Simulation summary

P42/mnm FeF2(001) on a Fm-3m SrSe(100) substrate was studied in r2SCAN+rVV10 with HSE06 band edges, where its valence band offset ΔE_v (positive if lower in SrSe) equals 0.0364 eV and its conduction band offset ΔE_c (positive if lower in SrSe) equals 0.807 eV.
Within r2SCAN+rVV10, Pm-3m SrTiO3(100) on top of C2/m As2Te3(100) is found to have a work of separation of 0.291 J/m^2, a shortest interfacial contact distance of 2.91 Å and an interfacial dipole energy of 0.470 eV.
Within r2SCAN+rVV10, I4/mmm Sr2TiO4(001) on P-3m1 CaMg2Sb2(0001) is found to have a work of separation of 1.23 J/m^2, a shortest interfacial contact distance of 1.94 Å and an interfacial dipole energy of -2.51 eV.
Im-3m Ta(110) on top of I-42d AgInS2(101) was studied in r2SCAN+rVV10 (remark: this method failed a lab check: work of separation), where its work of separation equals 3.05 J/m^2.
P2/c GdTaO4(001) on top of P-43m Cu3NbSe4(110) was studied in r2SCAN+rVV10, where its work of separation equals 0.825 J/m^2, its shortest interfacial contact distance equals 1.87 Å and its interfacial dipole energy equals 0.0867 eV.
Within r2SCAN+rVV10, double-layer GeAsSe is found to have a work of separation of 0.275 J/m^2, an interlayer sliding stiffness of 21.8 GPa/nm and a z_min(upper-layer nuclei) − z_max(lower-layer nuclei) of 2.64 Å.
R-3 ZnPdF6(0001) on a R-3 NiTiO3(0001) substrate was studied in r2SCAN+rVV10 with HSE06 band edges, where its valence band offset ΔE_v (positive if lower in NiTiO3) equals -1.68 eV and its conduction band offset ΔE_c (positive if lower in NiTiO3) equals -1.95 eV.
Within r2SCAN+rVV10 with HSE06 band edges, YOI on MoSeTe (remark: this method failed a lab check: barrier for holes) is found to have a valence band offset ΔE_v (positive if lower in YOI) of 1.90 eV.